Relaxed structures from a DFT study of interstitial H in amorphous In-Ga-Sn oxide (In:Ga:Sn = 1:1:1)

They can include metastable forms and reference structures, such as a clean host or a free molecule. Learned potentials proposed many of the starting structures, and made any amorphous part.

A periodic cell (Ga19HIn19O95Sn19, charge -1), relaxed in HSE06:
153
Lattice="12.5001 0 0 0 12.5001 0 0 0 12.5001" pbc="T T T"
O 8.34 2.99 0.021
Sn 4.207 12.283 0.052
O 11.155 2.917 0.419
Sn 4.125 2.948 0.523
O 2.292 6.745 0.464
In 5.281 6.466 0.577
Sn 2.518 8.742 0.564
Sn 7.026 1.686 0.795
O 9.809 5.581 0.806
Ga 11.616 7.211 0.94
O 0.407 8.66 1.041
O 3.429 10.655 0.958
Sn 7.157 10.928 0.96
O 3.156 1.163 1.123
Ga 9.746 3.792 1.067
O 0.357 0.685 1.383
O 10.084 8.179 1.446
O 5.718 12.324 1.505
O 11.212 10.727 1.713
O 5.659 2.702 1.818
Ga 8.909 6.778 1.846
In 1.339 4.881 1.939
O 7.095 6.44 1.917
Ga 1.684 1.85 2.096
O 5.988 9.76 2.11
O 2.953 3.447 2.187
O 12.276 6.204 2.306
O 8.604 11.011 2.337
O 4.503 6.185 2.476
O 2.91 8.761 2.564
Ga 4.21 10.154 2.646
Ga 11.962 12.116 2.625
O 7.694 1.252 2.716
O 0.425 3.139 2.718
Ga 10.024 9.632 2.839
O 9.833 3.513 2.897
O 10.664 0.761 3.196
In 5.588 0.797 3.331
Sn 6.087 5.905 3.616
O 9.588 6.291 3.601
O 11.497 8.63 3.726
O 8.608 8.706 3.655
O 0.756 11.246 3.704
O 3.955 11.771 3.662
Sn 8.852 12.496 3.777
O 1.988 1.411 3.899
Ga 11.481 6.763 3.863
In 3.188 7.135 3.916
In 11.53 2.524 4.041
O 2.1 5.275 4.031
In 6.876 9.684 4.026
O 7.076 4.296 4.248
O 4.824 9.264 4.311
In 2.974 3.306 4.408
Sn 9.09 4.462 4.44
O 6.847 11.808 4.407
O 4.79 2.172 4.524
O 10.084 10.947 4.454
Sn 0.555 9.43 4.67
Sn 2.316 12.175 4.686
O 6.711 7.348 4.843
O 1.399 7.7 4.825
O 4.624 6.015 5.095
O 11.787 5.641 5.207
In 8.682 7.516 5.399
O 10.07 3.095 5.478
Ga 1.003 5.306 5.589
O 2.369 10.313 5.567
O 8.731 0.659 5.72
O 1.107 3.401 5.651
O 11.858 1.243 5.789
Ga 4.167 9.813 5.892
In 5.756 3.24 5.992
O 9.031 5.577 6.068
O 10.362 8.335 6.207
O 3.775 3.702 6.313
O 8.064 10.228 6.321
O 12.18 10.293 6.253
Sn 10.136 10.511 6.433
In 6.954 12.122 6.54
O 1.866 0.232 6.572
Sn 5.684 6.742 6.711
O 4.387 8.289 6.84
O 4.931 11.205 6.79
Sn 10.152 1.607 6.907
Sn 0.876 1.951 6.979
O 6.518 4.884 6.996
O 6.26 1.537 7.119
O 1.633 5.723 7.291
O 7.34 7.765 7.333
In 1.29 10.701 7.526
O 1.684 8.623 7.748
O 10.275 12.172 7.701
In 8.445 4.704 7.825
Ga 10.298 7.862 7.964
O 11.771 2.413 8.112
O 9.027 2.751 8.147
In 3.155 4.388 8.104
Ga 7.753 9.444 8.132
O 9.714 9.585 8.323
O 4.609 6.216 8.446
Ga 0.962 7.065 8.382
O 1.999 2.623 8.537
O 6.939 11.109 8.562
O 9.435 6.392 8.737
Ga 4.746 11.084 8.658
In 3.499 8.135 8.755
Ga 5.798 1.765 8.892
O 11.757 7.371 8.918
O 2.889 10.844 8.876
O 4.888 3.302 9.114
O 0.296 11.409 9.208
O 4.97 9.373 9.435
O 5.185 0.144 9.543
Ga 12.104 3.308 9.699
O 7.589 4.873 9.797
O 0.278 5.053 9.791
In 10.755 11.677 9.802
O 7.346 1.503 9.925
O 2 7.226 9.946
O 7.725 8.596 9.856
In 5.488 5.027 10.134
Ga 7.987 6.697 10.203
O 10.467 4.125 10.256
O 3.144 4.929 10.26
Sn 10.937 6.081 10.318
Ga 1.759 11.206 10.343
In 8.955 2.7 10.421
Sn 7.128 12.097 10.444
O 8.842 11.073 10.471
In 2.557 2.074 10.625
O 10.361 1.149 10.653
O 0.461 2.098 10.795
H 3.295 4.146 10.82
O 2.768 0.004 11.135
Ga 9.084 9.237 11.106
O 10.881 9.598 11.089
O 6.318 6.775 11.154
O 9.475 7.214 11.168
In 5.954 8.919 11.184
Sn 1.542 5.821 11.329
O 1.505 9.869 11.603
O 5.794 11.051 11.666
O 12.079 11.91 11.663
O 12.153 6.595 11.804
O 5.344 1.465 12.004
Sn 11.759 1.294 12.158
O 4.998 4.609 12.199
O 7.844 0.064 12.402
O 4.404 8.241 12.396
O 7.744 9.317 12.419
O 1.526 4.239 12.487
Sn 12.123 10.124 12.49

A periodic cell (Ga19HIn19O95Sn19, charge -1), relaxed in r2SCAN:
153
Lattice="12.5001 0 0 0 12.5001 0 0 0 12.5001" pbc="T T T"
O 7.786 0.311 0.127
O 2.128 4.054 0.148
Sn 12.132 10.171 0.095
Sn 4.004 12.46 0.058
H 1.23 2.035 0.265
O 2.349 6.65 0.457
In 5.375 6.654 0.543
Sn 2.464 8.714 0.533
O 10.08 5.603 0.63
O 11.156 2.544 0.719
Sn 4.09 3.251 0.691
Ga 9.942 3.825 0.726
Ga 11.693 7.137 0.912
O 3.329 10.735 0.925
O 0.419 8.627 1.096
Sn 7.655 2.091 1.227
Sn 7.13 11.109 1.162
O 10.118 8.065 1.423
O 5.514 12.286 1.409
O 0.332 0.288 1.466
O 3.326 1.333 1.541
O 5.808 2.624 1.619
Ga 8.979 6.622 1.73
O 7.155 6.418 1.848
O 11.157 10.613 1.814
Ga 1.503 1.668 1.891
In 1.65 5.009 1.978
O 5.979 9.786 2.179
O 8.93 3.384 2.299
O 12.42 6.143 2.28
O 8.672 10.996 2.398
O 3.454 3.957 2.462
O 4.628 6.556 2.485
O 2.89 8.796 2.509
O 0.631 3.195 2.632
Ga 4.173 10.185 2.584
Ga 11.803 12.039 2.739
Ga 9.979 9.475 2.761
O 7.512 1.043 2.927
In 5.261 0.961 3.053
O 10.595 0.753 3.322
O 9.489 5.952 3.408
Sn 6.14 6.023 3.646
O 8.609 8.573 3.584
O 3.926 11.729 3.693
O 11.381 8.586 3.849
O 0.654 11.267 3.814
O 1.742 1.369 3.872
Ga 12.232 6.903 3.904
In 3.242 7.278 3.978
Sn 8.803 12.366 3.958
In 11.931 2.353 4.102
In 6.837 9.457 4.12
O 6.862 4.212 4.169
Sn 8.906 4.2 4.184
O 2.018 5.41 4.163
O 4.714 9.155 4.322
In 2.863 3.289 4.368
O 6.93 11.509 4.544
O 4.584 2 4.595
O 1.271 7.833 4.622
O 9.975 10.874 4.712
Sn 2.292 12.173 4.704
Sn 0.371 9.563 4.799
O 6.92 7.337 5.041
O 10.169 2.977 5.076
O 4.654 6.116 5.076
In 9.137 7.227 5.115
O 11.788 5.848 5.283
O 0.941 3.317 5.581
O 2.319 10.278 5.619
Ga 0.92 5.207 5.718
O 8.61 0.769 5.762
O 11.85 1.095 5.846
In 5.647 3.224 5.924
O 8.991 5.309 5.89
Ga 4.141 9.832 5.904
O 3.69 3.835 6.198
O 10.117 8.406 6.433
O 12.107 10.316 6.435
O 1.909 0.169 6.61
In 6.871 12.134 6.574
Sn 10.016 10.531 6.696
Sn 10.111 1.683 6.821
Sn 5.624 6.7 6.785
O 4.341 8.294 6.849
O 7.896 10.212 6.826
O 6.442 4.859 6.921
O 4.875 11.2 6.854
Sn 0.853 1.845 7.001
O 6.267 1.571 7.053
O 1.588 5.695 7.335
In 1.329 10.6 7.607
O 10.136 12.345 7.75
In 8.348 4.839 7.776
O 1.623 8.517 7.832
O 7.038 7.548 7.934
O 11.739 2.59 7.975
O 8.999 2.855 8.052
In 3.181 4.452 8.079
Ga 10.351 8.042 8.197
O 2.113 2.589 8.302
Ga 7.045 9.428 8.303
O 4.485 6.212 8.485
Ga 0.964 6.934 8.583
O 10.257 9.838 8.598
O 9.444 6.478 8.719
Ga 4.655 11.331 8.75
Ga 5.752 1.765 8.799
In 3.512 8.227 8.803
O 6.673 11.528 8.806
O 4.978 3.373 8.928
O 11.783 7.394 9.126
O 2.926 10.599 9.102
O 0.392 11.623 9.135
O 4.392 0.601 9.223
O 5.24 9.443 9.203
Ga 12.124 3.392 9.598
O 7.507 4.983 9.73
In 10.823 11.767 9.72
O 0.392 5.085 9.75
Ga 7.837 6.886 9.94
O 7.796 8.9 9.916
O 7.196 1.572 9.999
O 2.179 7.12 10.034
In 2.873 2.035 10.177
In 8.995 2.7 10.221
O 3.1 4.401 10.224
In 5.385 5.01 10.169
O 10.538 4.164 10.353
Ga 1.671 11.238 10.417
O 10.578 1.315 10.533
Sn 10.857 6.153 10.481
O 0.686 2.251 10.554
O 9.008 11.241 10.682
Sn 7.305 12.212 10.653
O 6.232 6.972 11.038
O 9.28 7.252 11.156
In 5.913 9.148 11.2
Ga 9.1 9.333 11.219
O 2.474 0.126 11.255
Sn 1.783 5.551 11.276
O 10.897 9.379 11.346
O 5.616 11.358 11.452
O 1.43 9.831 11.591
O 12.072 11.89 11.583
O 4.362 1.895 11.702
O 12.309 6.38 11.855
Sn 12.133 1.352 12.041
O 8.465 3.143 12.234
O 5.066 4.762 12.266
O 4.346 8.373 12.315
O 7.641 9.6 12.436

A periodic cell (Ga19HIn19O95Sn19, charge -1), relaxed in HSE06:
153
Lattice="12.5001 0 0 0 12.5001 0 0 0 12.5001" pbc="T T T"
Sn 3.999 12.45 0.046
O 7.763 0.303 0.123
O 2.126 4.068 0.138
Sn 12.131 10.173 0.093
H 1.246 2.023 0.263
O 2.322 6.657 0.435
In 5.388 6.646 0.548
Sn 2.468 8.708 0.535
O 10.062 5.57 0.637
O 11.156 2.539 0.688
Sn 4.075 3.257 0.668
Ga 9.925 3.796 0.736
Ga 11.708 7.145 0.907
O 3.333 10.733 0.924
O 0.424 8.635 1.084
Sn 7.643 2.074 1.23
Sn 7.147 11.139 1.205
O 10.128 8.039 1.445
O 5.503 12.28 1.396
O 0.33 0.299 1.487
O 3.329 1.32 1.528
O 5.799 2.618 1.586
Ga 8.988 6.598 1.734
O 11.177 10.602 1.821
Ga 1.511 1.663 1.911
O 7.159 6.439 1.859
In 1.623 4.978 1.972
O 5.994 9.813 2.193
O 8.91 3.357 2.308
O 12.433 6.153 2.276
O 3.411 3.915 2.44
O 8.698 10.993 2.407
O 4.64 6.516 2.484
O 2.921 8.785 2.494
O 0.603 3.176 2.634
Ga 4.178 10.197 2.581
Ga 11.8 12.035 2.745
Ga 9.999 9.459 2.766
O 7.495 0.978 2.891
In 5.204 0.988 3.005
O 10.592 0.742 3.334
O 9.468 5.943 3.42
O 8.633 8.59 3.619
Sn 6.152 6.027 3.651
O 3.912 11.74 3.695
O 0.654 11.275 3.833
O 1.782 1.378 3.879
Ga 12.269 6.92 3.899
O 11.413 8.598 3.852
In 3.257 7.271 3.955
Sn 8.805 12.356 3.975
In 11.911 2.357 4.1
In 6.843 9.447 4.112
O 6.871 4.228 4.167
Sn 8.898 4.202 4.19
O 2.028 5.414 4.151
O 4.721 9.171 4.322
In 2.883 3.297 4.375
O 4.622 2.043 4.567
O 1.301 7.859 4.602
O 6.975 11.473 4.577
O 9.988 10.894 4.745
Sn 2.284 12.178 4.711
Sn 0.386 9.571 4.805
O 6.923 7.339 5.023
O 10.161 2.985 5.066
O 4.665 6.14 5.07
In 9.128 7.219 5.126
O 11.823 5.872 5.276
O 0.955 3.325 5.573
O 2.322 10.296 5.633
Ga 0.939 5.211 5.715
O 8.613 0.785 5.762
O 11.848 1.133 5.841
In 5.649 3.222 5.946
O 8.993 5.304 5.897
Ga 4.143 9.834 5.905
O 3.699 3.839 6.201
O 10.093 8.405 6.441
O 12.115 10.292 6.439
O 1.882 0.185 6.599
In 6.877 12.132 6.583
Sn 10.021 10.526 6.711
Sn 10.113 1.685 6.819
Sn 5.62 6.704 6.783
O 4.338 8.295 6.844
O 6.454 4.873 6.896
O 7.922 10.251 6.885
O 4.892 11.187 6.862
Sn 0.856 1.868 6.988
O 6.265 1.562 7.058
O 1.59 5.683 7.343
In 1.318 10.589 7.615
O 10.165 12.349 7.738
In 8.343 4.842 7.784
O 1.623 8.514 7.846
O 7.013 7.58 7.907
O 11.752 2.583 7.977
O 9.015 2.861 8.056
In 3.185 4.444 8.083
Ga 10.342 8.036 8.2
O 2.116 2.585 8.297
Ga 7.028 9.437 8.315
O 4.485 6.209 8.472
Ga 0.966 6.926 8.585
O 10.286 9.832 8.601
O 9.416 6.488 8.722
Ga 5.754 1.768 8.806
In 3.514 8.213 8.786
Ga 4.65 11.339 8.757
O 6.645 11.521 8.827
O 5.003 3.387 8.914
O 11.767 7.34 9.104
O 2.921 10.61 9.084
O 4.381 0.618 9.207
O 5.218 9.432 9.225
O 0.385 11.579 9.157
Ga 12.127 3.386 9.603
O 7.474 5.018 9.715
In 10.827 11.784 9.715
O 0.406 5.066 9.773
O 7.786 8.894 9.921
O 7.209 1.55 9.993
Ga 7.834 6.891 9.963
O 2.185 7.111 10.023
In 2.857 2.017 10.168
In 9.019 2.659 10.223
O 3.111 4.407 10.22
In 5.374 5.017 10.165
O 10.528 4.167 10.321
Ga 1.685 11.217 10.415
O 10.604 1.312 10.527
Sn 10.841 6.145 10.483
O 0.688 2.239 10.556
O 8.995 11.265 10.639
Sn 7.276 12.199 10.664
O 6.229 6.988 11.061
O 2.478 0.109 11.246
O 9.285 7.248 11.155
In 5.888 9.159 11.213
Ga 9.082 9.377 11.2
Sn 1.786 5.551 11.266
O 10.868 9.387 11.385
O 5.557 11.385 11.41
O 1.433 9.834 11.607
O 12.055 11.894 11.607
O 4.324 1.898 11.698
O 12.284 6.381 11.846
Sn 12.153 1.346 12.05
O 8.468 3.097 12.234
O 5.054 4.768 12.261
O 4.354 8.368 12.349
O 7.61 9.688 12.402

A periodic cell (Ga19HIn19O95Sn19, charge -1), relaxed in r2SCAN:
153
Lattice="12.5001 0 0 0 12.5001 0 0 0 12.5001" pbc="T T T"
O 7.794 0.326 0.059
Sn 4.012 12.472 0.075
O 2.082 3.92 0.215
O 2.324 6.573 0.464
In 5.472 6.662 0.477
Sn 2.459 8.683 0.488
O 11.18 2.741 0.597
O 10.016 5.672 0.636
Sn 4.092 3.223 0.696
Ga 9.838 3.893 0.76
Ga 11.661 7.109 0.917
O 3.342 10.726 0.894
O 0.441 8.586 1.017
Sn 7.569 2.1 1.134
O 0.336 0.635 1.197
Sn 7.152 11.205 1.216
O 3.156 1.452 1.402
O 10.16 8.12 1.443
O 5.503 12.397 1.441
O 5.766 2.614 1.733
O 11.302 10.696 1.744
Ga 8.935 6.734 1.778
O 7.106 6.769 1.766
Ga 1.476 1.861 1.954
In 1.576 5.072 1.978
O 6.016 9.849 2.189
O 8.815 3.327 2.254
O 12.39 6.225 2.349
O 8.78 10.97 2.346
O 4.569 6.33 2.436
O 2.966 8.735 2.438
O 3.475 4.055 2.488
H 4.15 5.392 2.459
Ga 4.191 10.186 2.548
O 0.521 3.322 2.585
Ga 12.003 12.161 2.556
O 7.623 0.819 2.681
Ga 10.063 9.542 2.781
O 10.721 0.763 3.236
In 5.558 0.911 3.317
O 9.33 5.826 3.375
O 8.696 8.564 3.586
O 0.877 11.48 3.641
O 4.016 11.712 3.625
Sn 6.288 5.892 3.697
O 1.618 1.502 3.841
O 11.538 8.775 3.775
Ga 12.319 7.087 3.944
Sn 8.925 12.369 3.896
In 3.281 7.357 4.036
In 11.884 2.428 4.124
In 6.882 9.43 4.113
Sn 8.596 4.032 4.206
O 1.986 5.467 4.175
O 4.708 9.157 4.295
In 2.83 3.363 4.404
O 6.959 2.895 4.513
O 6.941 11.555 4.474
O 1.357 8.003 4.63
Sn 0.541 9.81 4.648
O 4.187 1.618 4.688
O 10.012 10.854 4.654
Sn 2.603 12.499 4.729
O 10.101 2.975 5.038
O 4.637 6.157 5.038
In 9.138 7.132 5.073
O 6.903 7.452 5.103
O 11.792 6.055 5.319
O 0.891 3.402 5.614
O 2.372 10.465 5.608
O 8.665 0.693 5.714
Ga 0.871 5.291 5.736
O 8.929 5.236 5.849
O 11.834 1.152 5.858
Ga 4.14 9.863 5.873
In 5.625 3.089 6.072
O 3.696 3.776 6.213
O 12.158 10.384 6.317
O 10.115 8.369 6.379
O 1.958 0.319 6.596
Sn 10.067 10.486 6.627
In 6.942 12.099 6.551
Sn 5.585 6.738 6.746
Sn 10.081 1.697 6.793
O 6.412 4.907 6.805
O 4.259 8.311 6.822
O 7.924 10.196 6.809
O 4.922 11.198 6.829
Sn 0.818 1.9 7.022
O 6.232 1.433 7.141
O 1.599 5.718 7.346
In 1.312 10.599 7.572
In 8.281 4.845 7.729
O 10.126 12.317 7.689
O 1.56 8.52 7.933
O 8.941 2.854 8.001
O 6.953 7.56 7.982
O 11.713 2.557 8.056
In 3.155 4.443 8.1
Ga 10.364 7.99 8.141
Ga 7.019 9.457 8.294
O 2.004 2.644 8.419
O 4.444 6.195 8.454
O 10.354 9.799 8.528
O 9.347 6.51 8.697
Ga 0.952 6.893 8.658
Ga 4.644 11.336 8.72
O 5.028 3.39 8.803
In 3.486 8.203 8.799
O 6.667 11.493 8.807
Ga 5.7 1.722 8.864
O 2.905 10.635 9.047
O 11.723 7.249 9.126
O 0.395 11.663 9.113
O 4.313 0.59 9.233
O 5.187 9.451 9.199
In 10.793 11.732 9.617
Ga 12.149 3.393 9.652
O 7.5 4.921 9.714
O 0.53 5.001 9.755
Ga 7.748 6.918 9.844
O 7.749 8.938 9.913
O 7.158 1.555 10.02
O 2.194 7.076 10.089
In 2.814 2.001 10.243
In 8.878 2.825 10.158
In 5.367 4.981 10.152
O 10.528 4.201 10.296
O 3.173 4.334 10.287
Ga 1.697 11.261 10.373
O 10.38 1.303 10.469
Sn 10.719 6.181 10.565
O 9.027 11.206 10.639
Sn 7.319 12.182 10.64
O 0.6 2.239 10.772
O 6.154 6.963 10.931
O 9.122 7.236 11.166
In 5.874 9.2 11.196
Ga 9.047 9.326 11.227
O 2.44 0.133 11.295
Sn 1.791 5.465 11.3
O 10.853 9.209 11.321
O 5.572 11.399 11.428
O 1.425 9.851 11.542
O 11.895 11.845 11.548
O 4.414 1.884 11.687
O 12.262 6.319 11.856
Sn 11.782 1.307 11.956
O 8.408 3.199 12.192
O 5.095 4.735 12.293
O 4.339 8.336 12.306
O 7.594 9.706 12.412
Sn 12.098 10.089 12.494

A periodic cell (Ga19HIn19O95Sn19, charge -1), relaxed in HSE06:
153
Lattice="12.5001 0 0 0 12.5001 0 0 0 12.5001" pbc="T T T"
O 7.771 0.323 0.074
Sn 4.002 12.467 0.056
O 2.088 3.937 0.207
O 2.297 6.574 0.449
In 5.48 6.65 0.478
Sn 2.454 8.671 0.486
O 11.166 2.721 0.571
Sn 4.078 3.225 0.678
O 10.004 5.65 0.657
Ga 9.833 3.874 0.758
Ga 11.658 7.102 0.911
O 3.342 10.729 0.881
O 0.437 8.584 0.996
O 0.325 0.638 1.21
Sn 7.579 2.088 1.158
Sn 7.157 11.219 1.245
O 3.154 1.451 1.389
O 5.485 12.381 1.418
O 10.158 8.097 1.462
O 5.761 2.599 1.699
O 11.309 10.685 1.744
Ga 8.929 6.715 1.782
O 7.103 6.775 1.759
Ga 1.48 1.846 1.965
In 1.57 5.056 1.976
O 6.015 9.873 2.202
O 8.82 3.311 2.262
O 12.409 6.233 2.342
O 8.792 10.981 2.349
O 4.562 6.316 2.431
O 2.978 8.736 2.418
O 3.463 4.035 2.475
H 4.147 5.389 2.451
Ga 4.183 10.198 2.536
O 0.514 3.307 2.581
Ga 11.985 12.156 2.559
O 7.575 0.799 2.706
Ga 10.065 9.53 2.783
In 5.474 0.942 3.235
O 10.707 0.75 3.256
O 9.312 5.827 3.392
O 8.693 8.575 3.597
O 3.988 11.724 3.615
Sn 6.276 5.887 3.71
O 0.859 11.483 3.659
O 1.627 1.501 3.838
O 11.55 8.783 3.777
Ga 12.338 7.099 3.935
Sn 8.906 12.352 3.918
In 3.288 7.369 4.017
In 11.888 2.417 4.121
In 6.868 9.418 4.104
Sn 8.637 4.046 4.219
O 2.005 5.471 4.163
O 4.69 9.175 4.296
In 2.851 3.365 4.405
O 6.993 2.97 4.517
O 6.989 11.498 4.509
O 1.373 8.029 4.603
O 4.193 1.63 4.662
Sn 0.536 9.817 4.657
O 10.014 10.863 4.68
Sn 2.584 12.497 4.73
O 10.128 2.989 5.045
O 4.638 6.199 5.043
In 9.102 7.144 5.082
O 6.897 7.47 5.112
O 11.834 6.067 5.312
O 0.922 3.405 5.602
O 2.363 10.48 5.629
O 8.669 0.706 5.719
Ga 0.901 5.293 5.728
O 11.843 1.179 5.863
O 8.936 5.249 5.86
Ga 4.131 9.867 5.881
In 5.664 3.104 6.066
O 3.737 3.779 6.199
O 12.159 10.357 6.326
O 10.091 8.369 6.38
O 1.962 0.357 6.575
Sn 10.062 10.482 6.641
In 6.941 12.095 6.552
Sn 5.594 6.752 6.749
Sn 10.093 1.693 6.793
O 6.424 4.927 6.812
O 4.279 8.325 6.835
O 4.935 11.187 6.838
O 7.947 10.23 6.874
Sn 0.832 1.925 7.011
O 6.237 1.436 7.128
O 1.609 5.69 7.354
In 1.293 10.548 7.592
In 8.29 4.844 7.736
O 10.155 12.318 7.682
O 1.578 8.491 7.94
O 8.97 2.858 8.008
O 6.937 7.586 7.993
O 11.737 2.559 8.054
In 3.184 4.431 8.088
Ga 10.362 7.984 8.134
Ga 7.007 9.473 8.32
O 2.027 2.643 8.407
O 4.45 6.191 8.444
O 10.367 9.79 8.527
O 9.339 6.516 8.692
Ga 0.959 6.866 8.661
Ga 4.635 11.339 8.723
O 5.045 3.39 8.814
In 3.498 8.178 8.793
O 6.641 11.488 8.831
Ga 5.713 1.721 8.854
O 2.894 10.647 9.031
O 11.72 7.218 9.101
O 0.38 11.607 9.126
O 4.319 0.601 9.221
O 5.161 9.446 9.229
In 10.788 11.73 9.617
Ga 12.149 3.391 9.655
O 7.487 4.943 9.704
O 0.535 4.995 9.772
Ga 7.742 6.921 9.85
O 7.73 8.938 9.936
O 7.174 1.536 10.008
O 2.201 7.064 10.084
In 2.821 1.993 10.223
In 8.902 2.79 10.165
In 5.37 4.984 10.15
O 10.523 4.204 10.281
O 3.179 4.34 10.276
Ga 1.7 11.247 10.37
O 10.407 1.298 10.465
Sn 10.713 6.179 10.546
O 9.007 11.225 10.616
Sn 7.293 12.175 10.656
O 0.606 2.235 10.769
O 6.148 6.964 10.942
O 9.133 7.232 11.151
In 5.854 9.204 11.211
Ga 9.03 9.353 11.224
O 2.444 0.127 11.273
Sn 1.802 5.463 11.291
O 10.827 9.234 11.345
O 5.54 11.412 11.409
O 1.427 9.854 11.557
O 11.886 11.845 11.56
O 4.386 1.884 11.685
O 12.233 6.322 11.843
Sn 11.801 1.301 11.95
O 8.409 3.161 12.198
O 5.08 4.736 12.288
O 4.341 8.327 12.328
O 7.571 9.761 12.4
Sn 12.097 10.089 12.494
